DFT results

Within RPBE, zinc-blende CdTe in F-43m is found to have a Γ-point TO mode frequency of 121 1/cm. Experimentally, CdTe (F-43m) has a zone-centre TO phonon of 141 cm⁻¹ (zincblende).
Within vdW-DF3-opt2, diamond (C) is found to have a Γ-point TO mode frequency of 1298 1/cm and an ωLO(Γ) of 1298 1/cm. Experiment gives it a zone-centre TO phonon of 1330 cm⁻¹ (diamond, 300 K) and a zone-centre LO phonon of 1332 cm⁻¹ (diamond).
NiO in Fm-3m was studied in revPBE+D3 (remark: D3 may have made this false), where its Γ-point TO mode frequency equals 347 1/cm. Experiment gives it a zone-centre TO phonon of 390 cm⁻¹ (rock-salt, far-IR reflectance).
Within HSE06, Al₁₄Ca₁₂O₃₃ in I4̄ (remark: the highest polar mode's) is found to have a Γ-point TO mode frequency of 933 1/cm.